DFT results

According to r2SCAN+rVV10, Sr3Ga2P4 in C2/c has a volume per atom of 24.6 A^3/atom.
According to r2SCAN, monoclinic Zn3TeS2 in Cc has a volume per atom of 22.3 A^3/atom.
According to PBE0, monoclinic SrHfGeO5 in C2/c has a volume per atom of 14.1 A^3/atom.
According to r2SCAN, Zr4GeN2 in Cmcm has a volume per atom of 15.6 A^3/atom.